We ran PBEsol on tetragonal Ru<sub>3</sub>Co<sub>3</sub>Ni (I4mm) ((001) in-plane biaxial strain of -4.5%) and found that its lattice constant a is 2.462 Å, its lattice constant c is 25.81 Å, its density is 11.44 g/cm³, its mean distance to the nearest neighbour is 2.458 Å, its shortest distance from Ru to its first shell of neighbours is 2.462 Å and its longest distance from Ru to its first shell of neighbours is 2.668 Å.